[r2SCAN+rVV10] Ba3Ge2Te6 (I4/mmm): occupation n_5p per Ba atom = 6.0, EF-referenced center of mass of the occupied Ba 5p partial DOS = -13.69 eV, occupation n_4s per Ge atom = 1.6, EF-referenced center of mass of the occupied Ge 4s partial DOS = -8.51 eV, occupation n_4p per Ge atom = 2.4, occupation n_5s per Te atom = 1.8
[r2SCAN] C4Hf3Ta (Cmmm, #65): occupation n_5d per Hf atom = 2.8, occupation n_5d per Ta atom = 3.5, occupation n_2p per C atom = 3.4, EF-referenced center of mass of the occupied C 2p partial DOS = -3.69 eV
[r2SCAN] AgPb3Zr5 (P6_3/mcm, #193): occupation n_4d per Zr atom = 3.1, EF-referenced center of mass of the occupied Zr 4d partial DOS = -1.55 eV, occupation n_4d per Ag atom = 9.7, EF-referenced center of mass of the occupied Ag 4d partial DOS = -5.41 eV, occupation n_6s per Pb atom = 1.4, EF-referenced center of mass of the occupied Pb 6s partial DOS = -9.21 eV
[r2SCAN] BaMg3Pd (Pm-3m): occupation n_5p per Ba atom = 6.0, EF-referenced center of mass of the occupied Ba 5p partial DOS = -14.11 eV, occupation n_4d per Pd atom = 9.8, EF-referenced center of mass of the occupied Pd 4d partial DOS = -3.30 eV
[r2SCAN+rVV10] Ac2PuRb3Te6 (C2/m, #12): occupation n_4p per Rb atom = 6.0, barycentre of the filled part of the Rb 4p band referenced to the valence band edge Ev = -11.06 eV, occupation n_6d per Ac atom = 1.8, occupation n_5f per Ac atom = 0.4, barycentre of the filled part of the Ac 5f band referenced to the valence band edge Ev = -2.31 eV, occupation n_6d per Pu atom = 2.0
[r2SCAN] AgNi2Sc8 (C2/m, #12): occupation n_3d per Sc atom = 1.9, EF-referenced center of mass of the occupied Sc 3d partial DOS = -1.25 eV, occupation n_3d per Ni atom = 8.8, EF-referenced center of mass of the occupied Ni 3d partial DOS = -2.36 eV, occupation n_4d per Ag atom = 9.8, EF-referenced center of mass of the occupied Ag 4d partial DOS = -5.03 eV
[r2SCAN] Nb2Fe3Ni (P63/mmc): occupation n_4d per Nb atom = 4.4, EF-referenced center of mass of the occupied Nb 4d partial DOS = -2.41 eV, occupation n_3d per Fe atom = 6.7, EF-referenced center of mass of the occupied Fe 3d partial DOS = -2.72 eV, occupation n_3d per Ni atom = 8.8, EF-referenced center of mass of the occupied Ni 3d partial DOS = -2.29 eV
[r2SCAN] MnS3TlZr (Cmcm, #63): occupation n_3p per S atom = 4.7, EF-referenced center of mass of the occupied S 3p partial DOS = -4.25 eV